With r2SCAN, we obtain for triclinic TaLu₃O₇ (P-1, no. 2) a position of the strongest infrared absorption band of 267 cm-1, an intensity of the strongest IR band of 1101 km/mol, a combined IR intensity of all vibrational modes of 11429 km/mol and a highest LO frequency of the IR-active modes of 770 cm-1.
With r2SCAN, we obtain for Ca2Nb2O7 (P-1) a position of the strongest infrared absorption band of 695 cm-1, an intensity of the strongest IR band of 1575 km/mol, a combined IR intensity of all vibrational modes of 9258 km/mol and a highest LO frequency of the IR-active modes of 891 cm-1.
With r2SCAN, we obtain for pyrochlore cadmium pyrotantalate a position of the strongest infrared absorption band of 311 cm-1, an intensity of the strongest IR band of 6007 km/mol, a combined IR intensity of all vibrational modes of 17504 km/mol and a highest LO frequency of the IR-active modes of 751 cm-1.
With r2SCAN, we obtain for orthorhombic ZnTm₂BaO₅ (Pnma, no. 62) a position of the strongest infrared absorption band of 282 cm-1, an intensity of the strongest IR band of 1145 km/mol, a combined IR intensity of all vibrational modes of 6447 km/mol and a highest LO frequency of the IR-active modes of 616 cm-1.